Computed values

formula, symmetry, system, theory, remark, result
PdNi3, "R-3m, rhombohedral", "(11-20)-oriented surface, 5.1-Å-thick slab", GGA-PBEsol, -, average distance from each atom to its closest neighbor 2.395 Å; slab thickness between the outermost nuclei 4.165 Å; shortest interatomic distance d_min 2.340 Å
Zr4Ag4Si3Ge5, "I4mm, tetragonal", -, PET-OMAD-S (machine-learned potential), -, polycrystalline shear modulus in the Voigt-Reuss-Hill approximation 64.75 GPa; Young's modulus E in the Hill approximation 163.9 GPa; maximum zone-centre vibrational frequency of the computational cell 325.1 cm-1; ZrAgGe2–ZrAgSi2 mixing energy (P4/nmm endmembers as reference) 7.818 meV/atom; Poisson's ratio from the Hill-averaged bulk and shear moduli 0.266; aggregate compressional wave velocity VP 5.196 km/s
Hf5IrGa2, Fmmm, "Zr substituting for Hf (6-fold site), 1 in 20", r²SCAN+SOC, doubtful: it includes the strain energy of another functional's geometry, substitution energy E_sub -0.09 eV
K2CuO2, -, "(110)-oriented slab, thickness: approx. 11 Å, indexing: ordered cell, substitution: Ni for outermost Cu", r²SCAN, -, calculated bandgap energy 0.30 eV
SrCo2Al9, "P6/mmm, hexagonal", -, WC, -, DOS within ~0.4 eV of EF 0.210 states/eV per atom
Ba2LaNbO6, "C2/m, monoclinic", "Sn substituting for Nb (Sn_Nb), 16.7% Sn doping", r²SCAN, -, "lattice parameter along the a axis 10.54 Å; b 6.100 Å; c 6.179 Å; ⟨dNN⟩ (dopant site, 6-fold coordination) 2.076 Å; lattice volume change on a per-atom basis 0.469 %"
Mg2Cd3S3Se2, "Cm, monoclinic", "N substituting for S (N_S) (next to 1 Cd and 3 Mg), 1 of 9 replaced", SevenNet-0 (machine-learned potential), -, substitution energy E_sub 2.89 eV
strontium trisulfide, "Aea2, orthorhombic", "(100)-oriented surface, 6.7-Å-thick slab", GGA-PBEsol, -, calculated smallest direct gap 1.050 eV